First-principles data

PBEsol predicts that AgAlHg2Se4 (I-42m, no. 121) has a bulk modulus B0 of 56 GPa.

PBEsol predicts that Hg2MgO3 (Immm, no. 71) has a bulk modulus B0 of 107 GPa.